DFT results

SrCa(O2)2 [C2]; G0W0 from r2SCAN (with r2SCAN's spin-orbit coupling added); calculated spin-orbit-corrected G0W0 minimum direct gap 6.81 eV; calculated energy of the minimum direct gap above Eg in G₀W₀ with SO coupling 0.53 eV
Cs2Te2 [Pbam]; G0W0 from r2SCAN (with r2SCAN's spin-orbit coupling added); calculated spin-orbit-corrected G0W0 minimum direct gap 2.56 eV; calculated energy of the minimum direct gap above Eg in G₀W₀ with SO coupling 0.07 eV
AlAsSe3 [Cmc2_1]; G0W0 from r2SCAN (with r2SCAN's spin-orbit coupling added); calculated spin-orbit-corrected G0W0 minimum direct gap 2.00 eV; calculated energy of the minimum direct gap above Eg in G₀W₀ with SO coupling 0.48 eV
SbSiTe3 [R-3]; G0W0 from r2SCAN (with r2SCAN's spin-orbit coupling added); calculated spin-orbit-corrected G0W0 minimum direct gap 0.79 eV; calculated energy of the minimum direct gap above Eg in G₀W₀ with SO coupling 0.00 eV
CF4 [C2/c]; G0W0 from r2SCAN; calculated spin-orbit-corrected G0W0 minimum direct gap 15.67 eV; calculated energy of the minimum direct gap above Eg in G₀W₀ with SO coupling 0.08 eV
Ca4S5Sn [I4/mmm]; G0W0 from r2SCAN (with r2SCAN's spin-orbit coupling added); calculated spin-orbit-corrected G0W0 minimum direct gap 0.91 eV; calculated energy of the minimum direct gap above Eg in G₀W₀ with SO coupling 0.00 eV
Ga2MgN4Sn [Pc]; G0W0 from r2SCAN (with r2SCAN's spin-orbit coupling added); calculated spin-orbit-corrected G0W0 minimum direct gap 2.82 eV; calculated energy of the minimum direct gap above Eg in G₀W₀ with SO coupling 0.00 eV
calcium lanthanum sulphide (CaLa2S4) [I-42d]; G0W0 from r2SCAN (with r2SCAN's spin-orbit coupling added); calculated spin-orbit-corrected G0W0 minimum direct gap 3.56 eV; calculated energy of the minimum direct gap above Eg in G₀W₀ with SO coupling 0.00 eV
Sr2MoO5 [P1]; G0W0 from r2SCAN (with r2SCAN's spin-orbit coupling added); calculated spin-orbit-corrected G0W0 minimum direct gap 4.84 eV; calculated energy of the minimum direct gap above Eg in G₀W₀ with SO coupling 0.11 eV
As4Ge2HgMg [I-4]; G0W0 from r2SCAN (with r2SCAN's spin-orbit coupling added); calculated spin-orbit-corrected G0W0 minimum direct gap 0.64 eV; calculated energy of the minimum direct gap above Eg in G₀W₀ with SO coupling 0.00 eV
F8PbY2 [C2/m]; G0W0 from r2SCAN (with r2SCAN's spin-orbit coupling added); calculated spin-orbit-corrected G0W0 minimum direct gap 8.59 eV; calculated energy of the minimum direct gap above Eg in G₀W₀ with SO coupling 0.16 eV
In4AsP3 [Amm2]; G0W0 from r2SCAN (with r2SCAN's spin-orbit coupling added); calculated spin-orbit-corrected G0W0 minimum direct gap 1.07 eV; calculated energy of the minimum direct gap above Eg in G₀W₀ with SO coupling 0.00 eV
CdTe3Zn2 [Cc]; G0W0 from r2SCAN (with r2SCAN's spin-orbit coupling added); calculated spin-orbit-corrected G0W0 minimum direct gap 1.96 eV; calculated energy of the minimum direct gap above Eg in G₀W₀ with SO coupling 0.00 eV
α-cristobalite gallium(III) phosphate; G0W0 from r2SCAN (with r2SCAN's spin-orbit coupling added); calculated spin-orbit-corrected G0W0 minimum direct gap 8.38 eV; calculated energy of the minimum direct gap above Eg in G₀W₀ with SO coupling 0.00 eV
thallium cyanamide (Tl2CN2) [P-1]; G0W0 from r2SCAN (with r2SCAN's spin-orbit coupling added); calculated spin-orbit-corrected G0W0 minimum direct gap 2.90 eV; calculated energy of the minimum direct gap above Eg in G₀W₀ with SO coupling 0.36 eV